First-principles data

At the RPBE//r2SCAN+rVV10 level, the etch step *RuO + *Cl → RuOCl(g) (the Ru is an adatom, and takes Cl from the terrace) on Ru(0001) with 6.0 Cl per nm² on its terrace (1.01 nm² cell) (remark: not checked against measurements; other bonds change too; the product is barely a minimum) shows a reaction energy (to the adsorbed products, before desorption) of -0.03 eV.
At the optB88-vdW//rev-vdW-DF2 level, CH<sub>3</sub>CH<sub>2</sub>CH<sub>2</sub>CH<sub>2</sub>* → CH<sub>3</sub>CH<sub>2</sub>CHCH<sub>2</sub>* + H* on Mo(110) (remark: not checked against measurements) shows a reaction energy (each species adsorbed separately) of -0.50 eV.
At the r2SCAN on r2SCAN+rVV10 geometries level, the reaction Si-O + NH3 → Si-NH2 + H-O of one molecule with one Si-O bond in standard-density a-SiO<sub>2</sub> network prepared by the bond-switch technique (at a typical Si–O–Si linkage of 146°, breaking bond 1.61 Å, target Si bonded to 4 O, leaving O to 2 Si) (remark: the same calculation in r2SCAN+rVV10 missed its lab check on reaction energies; the glass is a bond-switching model; other bonds change too) shows a reaction energy (from the free gas and the empty glass, negative if favourable) of 1.20 eV.